Simulation summary

At the PBEsol level, MgCdZnO₃ [Cm, monoclinic] shows a lattice constant a of 12.32 Å, a b lattice parameter of 3.347 Å, a lattice parameter c of 7.975 Å and a β (conventional cell) of 105.2 degrees.
According to r2SCAN, Cl substituting for C in Zr2CS MAX phase [P63/mmc] (1 in 8) has a near-Fermi-level density of states (DOS, window half-width ≈ 0.4 eV) of 0.353 states/eV per atom.
According to PBE, CoCu₂ [I4/mmm, tetragonal] has a near-Fermi-level density of states (DOS, window half-width ≈ 0.2 eV) of 0.790 states/eV per atom, a mean carrier speed at the Fermi energy of 3.685 10⁵ m/s, a DOS spin polarization near E_F of -62.25 % and a largest local magnetic moment (spin contribution) of 1.690 μ_B.
According to rev-vdW-DF2, a 2D sheet of ordered Sn₀.₅Ge₀.₅Se [Pmc2₁, orthorhombic] (3L) has a cleaving energy of 0.52 J/m².
According to rVV10, a 2D sheet of ordered Hf₀.₅Ti₀.₅Se₂ [C2/m, monoclinic] (1L) has a vacuum work function of 5.42 eV.
At the vdW-DF-cx level, neutral Nb on the Ta site in ordered Ta₀.₂₅Nb₀.₇₅N [C2, monoclinic] (32 atoms per supercell) shows a near-Fermi-level density of states (DOS, window half-width ≈ 0.4 eV) of 0.110 states/eV per atom.
At the PBEsol level, a neutral native Mg interstitial in SrMgSe₂ [R3̄m, rhombohedral] (-1.5% equibiaxial strain in (0001) ∥ cubic {111}, supercell size: 28 atoms) (remark: doubtful) shows a theoretical largest energy gap near the Fermi level of 1.709 eV.
At the PBE+D3(BJ) level, Bi₃SbSTe₅ [P1, triclinic] shows a lattice constant a of 4.301 Å, a b lattice parameter of 7.414 Å and a lattice parameter c of 10.30 Å.
According to PBE, a neutral Ta vacancy in M'-YTaO4 [P2/c] (24-atom cell) has a total magnetization of the cell of 5 μ_B and a largest local magnetic moment (spin contribution) of 0.852 μ_B.
According to PBEsol, CrMnAs₂ [Pmc2₁, orthorhombic] has a lattice constant a of 3.249 Å, a b lattice parameter of 6.080 Å, a lattice parameter c of 5.576 Å, a ρ of 7.742 g/cc, an average nearest-neighbour interatomic distance of 2.355 Å and a minimum atomic pair distance r_min of 2.347 Å.
According to SevenNet-0 (machine-learned potential), a (010)-oriented surface of ordered In₀.₂₅Ga₀.₂₅Al₀.₅N [Cm, monoclinic] (6.4 Å thick film) has a surface energy of 1.52 J/m².
According to revPBE, Zr₆MnTe₂ [P6̄2m, hexagonal] has a net magnetization of 0.18 μB/atom.
According to PBE0@PBE, the (11-20) surface of MgCdTe2 [P3m1] (6.9 Å film) has a theoretical energy band gap of 3.64 eV.
According to SevenNet-l3i5+D3(BJ) (machine-learned potential), Bi2Sb2SeTe5 [Cm] has a formation energy from the elements of -0.22 eV/atom.
According to PBEsol, a (110)-oriented surface of MgZrRuGa [F4̄3m, cubic] (9.1 Å thick film) has an average nearest-neighbour interatomic distance of 2.619 Å, an extent of the slab's atomic coordinates along the surface normal of 8.248 Å and a minimum atomic pair distance r_min of 2.573 Å.
According to PET-MAD-S 1.6 (machine-learned potential), TiPtSi₂ [Pmn2₁, orthorhombic] (remark: without LO-TO splitting) has a highest Γ-point phonon frequency of 391 cm-1.